- CHCHCHC(a) → CHCHC(a) + CH(a) at the Al-terminated RuAl(100) surface: harmonic transition-state theory on r2SCAN+rVV10//rev-vdW-DF2 (remark: the same calculation in rev-vdW-DF2 missed its lab check on barriers) lg(k_fwd/s⁻¹) at 200 °C -1.1, lg(k_fwd/s⁻¹) at 300 °C 1.4, lg(k_fwd/s⁻¹) at 400 °C 3.1, log10 of the reverse rate constant in s⁻¹ at 300 °C, per site at unit coverages 6.3
- CH₃C(CH)OH* → CH₃C(C)OH* + H* on Rh(211): harmonic transition-state theory on rev-vdW-DF2 (remark: this method missed its lab check on barriers) lg(k_fwd/s⁻¹) at 200 °C 9.0, lg(k_fwd/s⁻¹) at 300 °C 9.7, lg(k_fwd/s⁻¹) at 400 °C 10.2, log10 of the reverse rate constant in s⁻¹ at 300 °C, per site at unit coverages 5.8